Q: What does ωB97X-D3(BJ) give for the pre-reactive complex for gas-phase oxygen atom transfer, RuCl2(CO)2 + N2O -> RuOCl2(CO)2 + N2 (singlet state)?
A: The entropy difference ΔS vs. free reactants (298 K, 1 bar) is -137.9 J/(mol K) and the Hirshfeld group charge Q of the atoms originating from the first reactant is -0.15 e.

Task: estimate the LAK ΔSCF on r2SCAN geometries result for a Ga atom (neighbours O at 1.83, 1.84, 1.84 and 1.87 Å; nearest metal Ga at 2.86 Å; 2.46 Å from the defect) at an O vacancy (charge +2; the missing O was bonded to 3 Ga; nearest metals Ga at 2.2 Å, Ga at 2.4 Å, Ga at 2.5 Å, Ga at 2.5 Å and Ga at 2.8 Å) in gallium zinc oxide (amorphous, 5 Ga per 1 Zn) (remark: not checked against measurements; a learned potential made the glass; includes a lasting rearrangement of the glass; without the cell's charged background, about 0.2 eV higher per unit of positive charge).
Answer: XPS chemical shift ΔEb of the Ga 2p level relative to its mean in the defect-free film 0.55 eV

Task: estimate the RPBE//rev-vdW-DF2 result for SiH3N(CH3)2/CH2CHCH2-covered δ-Ni2Si(100) (b < a < c, Ni-terminated, 2.9 CH2CHCH2/nm²) (periodic surface cell of 1.05 square nanometres) (remark: the same calculation in rev-vdW-DF2 missed its lab check on clean surfaces; the layer rearranges into a higher form than its reference, and a lower one may exist; it may split as it lands).
Answer: Ead (negative = bound) -0.10 eV

Task: estimate the PBEsol on HSE06 geometries result for sodium substituting for aluminum (NaAl) in corundum (Al2O3) (charge -1, spin 1/2, about C1 symmetry, nucleus: Al with 6 O at 1.84 to 2.01 Å, 1.87 Å from the atom with the most spin).
Answer: ²⁷Al CQ -2.15 MHz and integrated spin magnetization in the atom's Voronoi volume -0.003 electrons

Q: What does r2SCAN+rVV10 give for the etch step *PdF + *F → PdF2(g) (the Pd is an adatom, and takes F from the terrace) on Pd(111) with 3.8 F per nm² on its terrace (1.05 nm² cell) (remark: r2SCAN+rVV10's magnetism here may be an artefact; the saddle may be that of another motion)?
A: The r(Pd-F) at the TS, bond formed is 3.01 Å, the Pd-F distance at the transition state, a bond that the reaction breaks, shorter of two is 2.26 Å, the Pd-F distance at the transition state, a bond that the reaction breaks, longer of two is 2.38 Å and the ν_imag of the transition state (lower bound) is 57 1/cm.

Q: What does PBEsol give for monoclinic (P21/c) ZrO2 with Y on 3.12% of cation sites and H on 1.56% of anion sites (zero pressure, one Zr31YO63H SQS) (remark: not checked against measurements)?
A: The direction-averaged optical permittivity is 5.27.

Task: estimate the PBE0-D3(BJ) on r2SCAN+rVV10 geometries result for one triplet O2 molecule in glassy Nb2O5 (at one cell's bottleneck, in a ring of 6 Nb and 6 O atoms, centred 2.33 Å from the nearest atom of the undisturbed glass, closest contact O to O 2.57 Å) (remark: not checked against measurements; a learned potential made the glass; bonds of the glass change; the search can miss sites where the gas takes an electron or reacts).
Answer: permeation barrier (highest point on the lowest-barrier path through the glass, relative to the free gas) 0.61 eV and migration energy Em (deepest site to the peak of the lowest-barrier path across the glass) 0.86 eV

Task: estimate the LAK on r2SCAN geometries result for an O atom (bonded to 2 Ga and 2 Zn; to 1 In, 1 Ga and 2 Zn without the defect; 2.49 Å from the defect) at an O vacancy (charge 0; the missing O was bonded to 2 Ga and 1 Zn; nearest metals Ga at 1.3 Å, Zn at 1.9 Å, Ga at 2.7 Å, Zn at 2.8 Å and In at 3.4 Å) in a-In–Ga–Zn–O with cation ratio In:Ga:Zn = 2:1:2 (remark: such values missed their lab check; a learned potential made the glass; includes a lasting rearrangement of the glass).
Answer: C_Q (e²qQ/h) of ¹⁷O 3.50 MHz

Task: estimate the DD-PBE0 on HSE06 geometries result for S on O's site next to Zr on Si's site in alpha-quartz SiO2 in P3221 (charge +1, spin 1/2, about C1 symmetry, nucleus: S with 1 Si at 2.13 Å and 1 Zr at 2.75 Å, part of the defect and with the most spin) (remark: the isotropic part lacks core polarization).
Answer: isotropic ³³S hyperfine constant 26.3 MHz and b(³³S) [A∥ = a + 2b] 85.1 MHz

Q: What does r2SCAN on r2SCAN+rVV10 geometries give for a Cd atom (in CH3Cd; bonded to C, and to 3 Cu of the surface) of reacted CdMe2 (split into CH3Cd (on Cu) and CH3 (on Cu)) on Cu(111) (clean surface) (coverage = 1.14/nm2) (remark: other products may be lower)?
A: The net Bader charge of the cadmium atom in the ground state is 0.49 e, the Q_Bader of Cd (final state, incl. core-hole charge) is 0.76 e and the increase in the adsorbate's Bader electron population with the core hole (an overestimate of the charge transfer) is 0.78.

Q: What does rev-vdW-DF2//r2SCAN+rVV10 give for the removal of one surface atom as SiO(g) on surface formed by adsorbing 0.9 O per nm² on clean NiSi(010) (Miller indices in the Pnma cell whose shortest axis is b) (in-plane supercell area: 1.13 nm2) (remark: not checked against measurements; a rebuilt layer, which a real surface needn't reach; an upper bound; the starting surface has a lower form)?
A: The energy required for removal at the least strongly held site found, any ligands being taken from the surface is 3.75 eV.

Task: estimate the ωB97M-V/SMD//B3LYP-D4 result for the H3O⁺-assisted aqueous reaction of H3PO4 with the low-k SiOCH model cluster Si(CH3)(OH)2-OSi(OH)3 that breaks the Si–O bond (3 additional explicit water molecules, 1 M preassociated etchant, alternative associative pathway, not the lowest path found) (remark: this method missed its lab check).
Answer: maximum Gibbs energy rise from the reactants or any minimum to a later transition state at 25 °C 81.6 kJ/mol

Task: estimate the HSE06 result for interstitial O near the interface of amorphous Al2O3 on amorphous In3GaZn2O8 (3.6 Å into the amorphous Al2O3 from interface 1, bonded to 1 Al + 1 In + 1 O at charge +1, bonded to 3 Al at charge -2) (remark: one site in one model; not converged with the cell's size; its depth differs with its charge; this method missed its lab check).
Answer: effective electron correlation energy, U_eff, of the defect in charge state 0 1.09 eV

Q: What does rev-vdW-DF2 give for CHCCHCCHC(a) → CHCCHCCH(a) + C(a) on the rhodium (100) surface (remark: this method missed its lab check; the barrier may be too low, as DFT didn't follow the whole path)?
A: The transition-state energy relative to the adsorbed reactant is 0.96 eV.

Task: estimate the HISS result for arsenic substituting for oxygen (AsO) in baddeleyite (ZrO2) (O site surrounded by 3 Zr atoms averaging 2.09 Å away, m_tot(q = +2) = 1 μB, m_tot(q = +1) = 0 μB) (remark: it has rearranged away from the named sites; one charge is never the lowest (negative U)).
Answer: mass-weighted lattice relaxation ΔQ between the +2 and +1 charge states 4.34 amu^½ Å and largest shift in atomic position between the relaxed +2 and +1 charge states 0.37 Å

Q: What does HSE06 on r2SCAN geometries give for an O atom (bonded to 1 Ga and 2 Zn; 3.34 Å from the defect) (the lower in coupling of 2 such) at interstitial H (charge +1; as a hydroxyl; nearest metals Zn at 2.4 Å, Ga at 2.5 Å, Zn at 2.6 Å, Zn at 2.6 Å and Zn at 2.8 Å) in gallium zinc oxide (amorphous, 1 Ga per 5 Zn) (remark: such values missed their lab check; a learned potential made the glass; includes a lasting rearrangement of the glass)?
A: The C_Q (e²qQ/h) of ¹⁷O is 4.94 MHz.

Q: What does TASK on r2SCAN geometries give for Zn2SnO4 (P4122) with Sb on 6.25% of the Zn sites (1.5×10²¹ cm⁻³) (periodic array of neutral dopants, site beside 4 O, at the undoped r2SCAN lattice, site symmetry 2, no spin-orbit coupling) (remark: the same calculation in HSE06 missed its lab check)?
A: The ΔEBM (pristine host, rigid-band model, equal electron density) is 1.284 eV, the electron optical mass (pristine host, rigid-band model, same carrier concentration) is 0.487 m_e and the unscreened plasma energy of the undoped host in the rigid-band approximation at the same electron concentration is 2.09 eV.

Task: estimate the HSE06-D3(BJ)//r2SCAN+rVV10 result for the reaction Zr(Me2amd)3* + F* → Zr vacancy + ZrF(Me2amd)3(g) (Me2amd = N,N'-dimethylacetamidinate) at a top Zr atom (originally bonded to 6 F; already out on the surface, 6.4 Å from its lattice site) on ZrO2(-111) (monoclinic, fluorinated surface, 18.0 F/nm²) (after surface restructuring, in a cell of 1.33 nm²) (remark: not checked against measurements; the surface has many rebuilt forms, and lower ones may exist; the surface is metastable, as it has a lower form).
Answer: etch product desorption energy 4.16 eV

Task: estimate the LAK on r2SCAN geometries result for an O atom (bonded to 1 In, 1 Ga and 2 Zn at 1.94 to 2.20 Å) in a-In–Ga–Zn–O with cation ratio In:Ga:Zn = 1:3:6 (quenched structure 7, no defects) (remark: such values missed their lab check; a learned potential made the glass).
Answer: C_Q (e²qQ/h) of ¹⁷O 2.36 MHz

Q: What does r2SCAN on HSE06 geometries give for cobalt substituting for indium (CoIn) in cubic In2O3 (charge -1, spin 3/2, on the In site with 6 O at a mean 2.19 Å, about C2 symmetry, nucleus: In with 6 O at 2.15 to 2.21 Å, 3.33 Å from the atom with the most spin, mean of 2 alike) (remark: the isotropic part lacks core polarization)?
A: The A_iso(¹¹⁵In) is -12.5 MHz and the anisotropic ¹¹⁵In hyperfine interaction constant b (A∥ = a + 2b) is 0.29 MHz.

Q: What does r2SCAN give for arsenic substituting for oxygen (AsO) in monoclinic Ga2O3 (4i lattice site, nearest-neighbour shell of 3 Ga atoms, mean separation 1.87 Å)?
A: The number of unpaired electrons in the +7 charge state is 0.0.

Q: What does LAK with a full core hole on r2SCAN geometries give for an O atom (neighbours Ga at 1.81 Å (which has 4 O), Ga at 1.84 Å (5 O), Zn at 2.06 Å (4 O); 3.53 Å from the defect) at an O vacancy (charge 0; the missing O was bonded to 2 Ga and 1 Zn; nearest metals Ga at 1.4 Å, Ga at 1.6 Å, Zn at 2.4 Å, Ga at 3.1 Å and Ga at 3.3 Å) in gallium zinc oxide (amorphous, 2 Ga per 1 Zn) (remark: such values missed their lab check; a learned potential made the glass)?
A: The defect-induced shift of the same atom's O K-edge onset is -0.41 eV and the shift in the center of gravity of the O K-edge absorption relative to the same atom without the defect is 0.37 eV.

Q: What does r2SCAN give for an O atom (bonded to 4 In; 2.79 Å from the defect) at interstitial H (charge -1; as a hydroxyl; nearest metals Zn at 2.5 Å, In at 2.7 Å, Zn at 2.7 Å, Zn at 2.8 Å and In at 3.1 Å) in a-In–Ga–Zn–O with cation ratio In:Ga:Zn = 2:1:3 (remark: such values missed their lab check; a learned potential made the glass; metals trap two of the electrons, and in HSE06 such forms are almost never as stable as charge +1; includes a lasting rearrangement of the glass)?
A: The C_Q (e²qQ/h) of ¹⁷O is 2.42 MHz and the EFG asymmetry parameter η is 0.54.

Task: estimate the PBEsol result for the solute Cu on the (111) surface of Al in Fm-3m (unreconstructed, with the B step (close-packed, with a triangular microfacet), on the vicinal (332) surface with terraces 13.1 Å wide, one Cu per 8.5 Å of step, with Cu in place of a top-layer Al atom at the step's foot).
Answer: height h above the ideal (unrelaxed) step edge -2.39 Å, signed horizontal distance from the ideal, unrelaxed step edge (downhill positive) 0.87 Å and d_min(Cu-Al) 2.74 Å